{"compound": "monoclinic hafnia", "space_group": "P21/c", "system": "scandium–magnesium complex (Sc_Hf–Mg_Hf), charge state 0, total spin 1/2, approximate point group C1", "method": "HSE06 hybrid DFT", "net unpaired spin on all hafnium atoms combined [electrons]": -0.01, "net unpaired spin on all magnesium atoms combined [electrons]": 0.00, "net unpaired spin on all oxygen atoms combined [electrons]": 1.01, "net unpaired spin on all scandium atoms combined [electrons]": 0.00}